First-principles data

Crystal & Symmetry & System & Functional & Remark & Result \\
\hline
gaseous VH(OEt)3 & - & name: triethoxohydridovanadium & r²SCAN-D4//ωB97X-D3(BJ) & not checked against measurements & vertical ionization energy 6.98 eV; adiabatic ionisation energy to the rearranged cation 6.44 eV; vertical electron affinity (VEA) 0.26 eV; EA_ad 1.20 eV; first VDE of the corresponding monoanion 1.92 eV \\
clean AlN(10-10) & - & Si atom (in C5H16NSi2; bonded to N and 3 C) of reacted SiMe3(NHSiMe3) (split into C5H16NSi2 (on Al and N) and CH3 (on Al)), coverage 0.59 per nm² & PBEsol ΔSCF on r²SCAN+rVV10 geometries & not checked against measurements; other products may be lower & core-level Si 2p3/2 binding-energy shift relative to Si bonded to N and 3 C in gaseous SiMe3(NHSiMe3) 0.23 eV \\
gaseous Cu(acac)(PMe3) & - & name: (acetylacetonato)(trimethylphosphine)copper & G0W0@ωB97X-D3(BJ)//ωB97X-D3(BJ) & not checked against measurements & ionization energy of occupied level 7, counted from the highest, degenerate levels grouped 9.9 eV; ionization energy of occupied level 8, counted from the highest, degenerate levels grouped 11.0 eV; ionization energy of occupied level 9, counted from the highest, degenerate levels grouped 11.6 eV; ionization energy of occupied level 10, counted from the highest, degenerate levels grouped 12.3 eV; ionization energy of occupied level 11, counted from the highest, degenerate levels grouped 12.3 eV; ionization energy of occupied level 12, counted from the highest, degenerate levels grouped 13.0 eV \\
4H-SiC(0001), with one OH on each top Si atom & - & ordered monolayer of the silanetriol C11H26O4Si (O-H* + R-Si(OH)3 → O-Si(OH)2R* + H2O, R = 11-hydroxyundecyl), 3.49 molecules per nm², 2 per cell & rev-vdW-DF2 & this kind of calculation missed its lab check; on the hexagonally stacked one of this polytype's two terraces; the silanes aren't cross-linked & film thickness from the topmost atom of the uncoated substrate to the topmost atom of the monolayer, ignoring hydrogen 11.9 Å \\
reaction HfCp2* + H* → Hf(Cp)* + CpH* on Si-terminated HfSi(210) (axes b < c < a) & - & - & harmonic transition-state theory on optB88-vdW//rev-vdW-DF2 & the same calculation in rev-vdW-DF2 missed its lab check on barriers; the saddle is only one stage's, and another may be higher; a lower path, on which other bonds change too, may exist; DFT didn't follow the whole path & log10 of the forward rate constant in s⁻¹ at 200 °C, per site at unit coverages -1.5; log10 of the forward rate constant in s⁻¹ at 300 °C, per site at unit coverages 1.2; log10 of the forward rate constant in s⁻¹ at 400 °C, per site at unit coverages 3.1; lg(k$_{rev}$/s⁻¹) at 300 °C, site-normalised, unit coverages 5.7 \\
bare Ni(111) & - & ordered monolayer of the thiol C12H23F3S (R-SH → RS* + ½ H2, R = 12,12,12-trifluorododecyl), 3.21 molecules per nm², 1 per cell & r²SCAN+rVV10 on rev-vdW-DF2 geometries & this kind of calculation missed its lab check; such changes were mostly too negative & ΔWF upon coating -0.94 eV \\
gaseous Rh(MeCp)(cod) & - & name: (1,5-cyclooctadiene)(methylcyclopentadienyl)rhodium & binary-encounter-Bethe (BEB) theory on G0W0 levels//ωB97X-D3(BJ) & not checked against measurements & total electron impact ionisation cross-section at 8 eV 0.278 Å²; total electron impact ionisation cross-section at 10 eV 1.97 Å²; total electron impact ionisation cross-section at 12 eV 4.44 Å²; total electron impact ionisation cross-section at 15 eV 9.72 Å²; total electron impact ionisation cross-section at 20 eV 19.5 Å²; total electron impact ionisation cross-section at 30 eV 33.1 Å² \\
ZrSiO$_4$ (zirconium silicate) & I4$_1$/amd, No. 141 & W interstitial defect & r2SCAN & - & Q$_{Bader}$(W), q = +4 2.38 e \\